Simulation summary

| Compound | Space group | System | Method | Remark | Result |
|---|---|---|---|---|---|
| Mn₂NiMgAl₄ | No. 47 | - | PET-OMat-S (machine-learned potential) | - | E_form -0.23 eV/atom |
| SnSSe | No. 5 | ordered, space group C2 | PBE+D3 | doubtful: it relaxed to a cell whose proportions differ from the given one's by over 8% | mean atomic volume 29.6 Å³/atom |